Computed values

Calculations on MoWO6 (space group No. 25) (superlattice period 3 + 3) with DFT (PBE) yield an average distance from Mo to its 5 nearest neighbors of 1.866 Å.